* In<sub>6</sub>SeS (P2/m): N12 (remark: doubtful: it includes the strain energy of another functional's geometry) mixing energy relative to In<sub>3</sub>Se and In<sub>3</sub>S in the R-3m structure 5.548 meV per atom